Simulation summary

When one Xe atom in amorphous Si-O-C network in which 9% of the atoms are C and none are H (model stoichiometry Si42C10O64) is calculated with PBE0-D3(BJ) on r2SCAN+rVV10 geometries (remark: not checked against measurements; the glass is a bond-switching model), the solution energy at the lowest site (from the free gas, negative if bound, median over 5 cells) is -0.46 eV. We ran rev-vdW-DF2//r2SCAN+rVV10 on AlMe3 adsorbed on α-cristobalite SiO2(101) with 4.9 OCH3 per nm² (adsorbed as the whole molecule, 0.61 per square nanometre) (remark: not checked against measurements; counts from the monomer, though the vapour can be largely dimers; at best metastable, as a reacted form is lower in r2SCAN+rVV10) and found that its adsorption energy (negative if bound) is -0.83 eV. We ran rev-vdW-DF2 on an ordered monolayer of the carboxylic acid C13H26O2 (R-COOH → RCOO* + ½ H2, R = dodecyl) on clean TiN(100) surface (Γ = 3.2 molecules nm⁻², 2/cell) and found that its number of gauche bonds in the tails is 0 per cell, its mean number of bonds to the surface is 2 per molecule and its mean bond length from the molecule's O to the surface's Ti is 2.09 Å. When an F atom (bonded to C, and to Hf of the surface) of intact adsorbed CF4 on hydroxylated m-HfO2(-111) with terminal and bridging OH coverages of 2.3 and 2.3 nm⁻² (at a coverage of 0.76/nm²) is calculated with PBEsol ΔSCF on r2SCAN+rVV10 geometries (remark: its lab check passed, but had no case like this), the core-level F 1s binding energy (from the vacuum level of the adsorbate-free surface, calibrated to one measured line) is 694.26 eV. When a full inhibitor layer of pyridine (bound by pyridine → pyridine*) on OH-terminated amorphous Ta2O5 (4.7 OH nm⁻²) (surface cell area 1.27 nm², 1.6 molecules nm⁻²) is calculated with transition-state theory on ωB97M-V//r2SCAN+rVV10 (remark: r2SCAN+rVV10 missed its lab check on layers' densities and losses; one more molecule would fit; one patch of a glass that a learned potential made; the slab has a lower form), the log10 of the rate constant of molecular desorption in s⁻¹ (150 °C) is 2.3, the log10 of the rate constant of molecular desorption in s⁻¹ (250 °C) is 5.1, the log10 of the rate constant of molecular desorption in s⁻¹ (350 °C) is 7.0 and the log10 of the rate constant of molecular desorption in s⁻¹ (450 °C) is 8.4. When a substitutional nitrogen impurity (N_O) in amorphous In-Ga-Zn-O of composition In:Ga:Zn = 1:1:2 (charge -1, as a nitride ion, with N bonded to Ga at 1.86 Å, Ga at 1.92 Å, Zn at 1.93 Å, Zn at 2.03 Å) is calculated with r²SCAN (remark: a learned potential made the glass), the highest harmonic wavenumber of the defect's atoms, with the host held is 713 cm-1 and the Bader charge of that N is -1.58 e. We ran PBE0-D3(BJ)//ωB97X-D3(BJ) on the reaction SiF3(O2CH)(g) + e⁻ → SiF3⁺(g) + O2CH(g) + 2e⁻ (remark: not checked against measurements) and found that its thermochemical threshold energy at 0 K is 14.36 eV. We ran optB86b-vdW on r2SCAN geometries on interstitial Ag in HfN (Fm-3m) (remark: not checked against measurements; it pushes an atom of N off its site) and found that its solution energy (against bulk Ag) is 10.76 eV. We ran HSE06 on r2SCAN geometries on an O atom (bonded to 2 In and 1 Ga; 3.20 Å from the defect) at an O vacancy (charge +2; the missing O was bonded to 2 In, 1 Ga and 1 Zn; nearest metals Ga at 2.2 Å, In at 2.3 Å, In at 2.6 Å, Zn at 3.7 Å and Zn at 3.7 Å) in amorphous InGaZnO4 of low density (5.53 g/cm³) (remark: such values missed their lab check; a learned potential made the glass; includes a lasting rearrangement of the glass) and found that its quadrupole coupling C_Q of ¹⁷O is 3.53 MHz. We ran HSE06 + a hydrogenic model with r2SCAN's band mass on the K_i defect in wurtzite ZnO (#186) (remark: a lower state may be missing; the host's gap may be too narrow; this method missed its lab check) and found that its transition level above valence band (+1/0) is 2.51 eV and its transition level below conduction band (+1/0) is 0.03 eV. We ran LAK on CoZr6As2 (#189) (structure optimized with r2SCAN) and found that its product ρλ of resistivity and mean free path (constant mean free path, along a) is 38.3 ×10⁻¹⁶ Ω m², its product ρλ of resistivity and mean free path (constant mean free path, along c) is 7.32 ×10⁻¹⁶ Ω m² and its product ρλ of resistivity and mean free path (constant mean free path, from the conductivity's mean over directions) is 15.9 ×10⁻¹⁶ Ω m². We ran RPBE//rev-vdW-DF2 on the elementary step HI(ads) + O(ads) → OH(ads) + I(ads) on Mo(111) (remark: not checked against measurements) and found that its reaction energy (each species adsorbed separately) is -2.05 eV. We ran HISS on the As_O defect in beta-Ga2O3 (#12) (oxygen site having 3 gallium neighbours, mean distance 1.87 Å, excess of spin-up over spin-down worth 1 μB at charge +2 and 0 μB at charge +1, charge +2 relaxed to a metastable form) (remark: one charge is never the lowest (negative U); from an extrapolated curve; such barriers missed their lab check, and real ones can be far lower) and found that its classical capture barrier from the configuration-coordinate curves (electron capture at charge +2) is 0.78 eV. When 1T-NiTe2 (structure optimized with r2SCAN) is calculated with r2SCAN+SOC + Boltzmann transport with a constant mean free path (remark: the same calculation in r2SCAN missed its lab check; without dispersion, so weakly bound layers or chains may lie too far apart; a component's sign depends on the scattering that is assumed), the ordinary weak-field Hall coefficient at 295 K (negative if electron-like) (field along a) is -3.23 ×10⁻¹⁰ m³/C, the ordinary weak-field Hall coefficient at 295 K (negative if electron-like) (field along c) is -2.43 ×10⁻¹⁰ m³/C and the ordinary weak-field Hall coefficient at 295 K (negative if electron-like) (averaged over directions) is -2.96 ×10⁻¹⁰ m³/C. We ran rev-vdW-DF2 on Cu substituting for one Al atom in the top layer of Al/Ir-terminated IrAl(110) (remark: this method missed its lab check on pure metals) and found that its substitution energy (Cu taken from solid Cu, Al returned to solid Al) is 2.17 eV and its segregation energy (from the like site 4.4 Å deep, negative if this site is favored) is 0.14 eV. We ran r2SCAN with HSE06 band edges on the Se_N defect in α-Si3N4 (#159) (Wyckoff position 6c, coordinated by 3 Si at an average distance of 1.73 Å) (remark: such peaks were too low in GaN; this method missed its lab check on levels) and found that its emission peak if radiative (hole capture at charge -1) is 2.58 eV. When a single gas-phase pair of neutral N and Pb atoms (lowest state found, impact parameter b = 0, vs. Ecm) is calculated with scalar-relativistic LDA (remark: not checked against measurements), the distance of closest approach (at 300 eV) is 0.699 Å, the distance of closest approach (at 1000 eV) is 0.4863 Å and the distance of closest approach (at 3000 eV) is 0.3248 Å. When diffusion of the Ti self-interstitial along the (113) twin boundary in C54 TiSi2 (lattice parameters labelled so that a < b < c) is calculated with RPBE (remark: not checked against measurements), the segregation energy from the same defect in bulk TiSi2 (negative if bound) is -2.87 eV. When gaseous Si(O)HBr (name: bromohydridooxosilicon) is calculated with binary-encounter-Bethe (BEB) theory on Hartree-Fock orbitals with an ωB97M-V threshold (remark: not checked against measurements), the electron-impact ionization rate coefficient (Maxwellian electrons, kT = 2 eV) is 1.6e-16 m³/s, the electron-impact ionization rate coefficient (Maxwellian electrons, kT = 3 eV) is 1.5e-15 m³/s, the electron-impact ionization rate coefficient (Maxwellian electrons, kT = 5 eV) is 1.1e-14 m³/s and the electron-impact ionization rate coefficient (Maxwellian electrons, kT = 10 eV) is 5.7e-14 m³/s. We ran harmonic transition-state theory on optB88-vdW//rev-vdW-DF2 on the reaction EtCpH* → (EtCp)* + H* on Ir(111) (EtCpH: 1-ethylcyclopentadiene) (remark: the same calculation in rev-vdW-DF2 missed its lab check on barriers) and found that its log10 of the forward rate constant in s⁻¹ (200 °C) is 6.2, its log10 of the forward rate constant in s⁻¹ (300 °C) is 7.5, its log10 of the forward rate constant in s⁻¹ (400 °C) is 8.4, its log10 of the backward rate constant in s⁻¹ (300 °C, per site at unit coverages) is 3.3 and its log10 of the reaction probability per collision from the gas (300 °C) is 0.0. When scandium-doped wurtzite AlN (25% of cation sites) ((0001) thin film under -3% biaxial strain, one quasirandom Al36Sc12N48 supercell) is calculated with r2SCAN+rVV10 (remark: the same calculation in HSE06 missed its lab check), the calculated band gap (counting any defect levels) is 4.05 eV. We ran r2SCAN-D4//PBE0-D3(BJ) on the gas-phase reaction SiI(CH3)3 → Si(CH2)(CH3)2 + HI (remark: not checked against measurements) and found that its reaction enthalpy at 298 K is 310.7 kJ/mol. When gaseous PH2(NH2) (name: aminophosphine) is calculated with PBE0-D3(BJ)//ωB97X-D3(BJ) (remark: not checked against measurements), the vertical ionization energy is 9.73 eV and the adiabatic ionization energy is 8.38 eV. When an O atom (bonded to 3 Ga; 3.76 Å from the defect) at interstitial H (charge -1; as a hydroxyl; nearest metals Zn at 2.4 Å, Ga at 2.5 Å, Zn at 2.6 Å, Ga at 2.7 Å and Zn at 2.7 Å) in amorphous indium gallium zinc oxide with an atomic ratio of In:Ga:Zn = 1:2:1 is calculated with r²SCAN (remark: such values missed their lab check; a learned potential made the glass; it may ionize in a larger cell; metals trap two of the electrons, and in HSE06 such forms are almost never as stable as charge +1), the quadrupole coupling C_Q of ¹⁷O is 4.74 MHz and the field-gradient asymmetry η is 0.41.